DFT results

[r2SCAN+rVV10] restructured a-SiO2 terminated by free OH after adsorption of 5.5 HCl molecules per nm², simulation cell with a 1.45 nm² cross-section parallel to the surface (remark: a rebuilt layer, which a real surface needn't reach; from a provisional projection; one patch of a glass that a learned potential made): mean ICOHP per H–O bond, added H with 1 O neighbours = -8.88 eV